{"compound": "clean, OH-free siloxane surface of α-quartz SiO2(0001)", "system": "reaction SiH(NMe2)3 → SiH(NMe2)2* + NMe2* (dissociative adsorption), 1.44 nm² cell", "method": "rev-vdW-DF2//r2SCAN+rVV10", "remark": "r2SCAN+rVV10 missed its lab check on barriers; may be largely strain", "activation barrier (from the adsorbed state) [eV]": 3.38, "transition-state energy (relative to the separated reactants) [eV]": 2.91, "overall barrier (largest rise from any state to a later one) [eV]": 3.38}
{"compound": "germanium (100)-(2×1) with a single iodine on each dimer atom", "system": "etch step (*Ge)2(*GeI)GeI + H2O(g) + H2O(g) → (*Ge)2(*GeI)Ge(OH) + HI(g) + H2O(g) (H2O replacing I, with a second H2O as the proton's relay), 1.28 nm² cell", "method": "RPBE//r2SCAN+rVV10", "remark": "r2SCAN+rVV10 missed its lab check on barriers; the saddle covers only part of the step", "activation barrier (from the adsorbed state) [eV]": 0.73, "transition-state energy (relative to the separated reactants) [eV]": 1.41, "reverse barrier (from an intermediate) [eV]": 1.29, "overall barrier (largest rise from any state to a later one, desorption included) [eV]": 1.41}